Task: estimate the HSE06 result for monoclinic Mn5B2 (space group C2/c) (+1% uniaxial strain along [010]) (remark: doubtful: the result may owe much to the strain of another method's geometry).
Answer: total magnetic moment per atom 2.11 μ_B/atom

Task: estimate the TASK result for tetragonal Co7Cr (space group P4/mmm) (+3% biaxial strain in the (001) plane).
Answer: total magnetic moment per atom 1.97 μ_B/atom

Task: estimate the r2SCAN result for orthorhombic Fe5Co3 (space group Pmm2).
Answer: total magnetic moment per atom 2.42 μ_B/atom

Task: estimate the PBEsol result for orthorhombic Ni3FeMn4 (space group Pmmm) (+2% uniaxial strain along [010]).
Answer: total magnetic moment per atom 2.07 μ_B/atom

Q: What does r2SCAN give for orthorhombic PbMnSc (space group Pnma)?
A: The total magnetic moment per atom is 0.00 μ_B/atom.

Task: estimate the BEEF-vdW result for monoclinic VZrPtTe6 (space group Cm).
Answer: total magnetic moment per atom 0.16 μ_B/atom

Task: estimate the HSE06 result for SmAgAuGa2 (space group P4/nmm).
Answer: total magnetic moment per atom 1.23 μ_B/atom

Q: What does HSE06 give for rhombohedral SnIn2MnO6 (space group R3) (+3% biaxial strain in the (10-10) plane)?
A: The total magnetic moment per atom is 0.50 μ_B/atom.